{"formula": "Sn3ZrS7Se", "sg": "No. 160", "xc": "PET-OMat-S (machine-learned potential)", "lowest optical phonon frequency at Γ (imaginary shown as negative) [cm^-1]": 17.88, "mean phonon thermal conductivity κ_ph at a temperature of 300 K [W m⁻¹ K⁻¹]": 1.648, "phonon thermal conductivity κ_ph in the plane normal to c at room temperature [W m⁻¹ K⁻¹]": 1.489, "phonon thermal conductivity along the c-axis at room temperature [W m⁻¹ K⁻¹]": 1.967, "isotropic average of the lattice thermal conductivity tensor at room temperature in the absence of isotopic disorder [W m⁻¹ K⁻¹]": 1.660}
{"formula": "Mg3HgO4", "sg": "Pmm2", "xc": "PET-OMat-S (machine-learned potential)", "lowest optical phonon frequency at Γ (imaginary shown as negative) [cm^-1]": 44.56}
{"formula": "ZnCd3Se2Te2", "sg": "No. 38", "xc": "Stillinger-Weber (force field)", "lowest optical phonon frequency at Γ (imaginary shown as negative) [cm^-1]": 60.16}
{"formula": "wurtzite cadmium oxide", "xc": "DFT-LDA", "lowest optical phonon frequency at Γ (imaginary shown as negative) [cm^-1]": 59.67}
{"formula": "ZrSe2I2", "sg": "No. 12", "case": "biaxially strained by +1% in the (001) plane", "xc": "rVV10", "lowest optical phonon frequency at Γ (imaginary shown as negative) [cm^-1]": 41.46}
{"formula": "SRO", "sg": "No. 74", "xc": "DFT (PBEsol)", "lowest optical phonon frequency at Γ (imaginary shown as negative) [cm^-1]": 85.28}
{"formula": "MoNi5", "sg": "Cmmm", "case": "at 2 GPa", "xc": "PET-OMAD-S (machine-learned potential)", "lowest optical phonon frequency at Γ (imaginary shown as negative) [cm^-1]": 175.1}
{"formula": "BiScSb2S6", "sg": "R3m", "xc": "r2SCAN+D3(BJ)", "lowest optical phonon frequency at Γ (imaginary shown as negative) [cm^-1]": 19.22}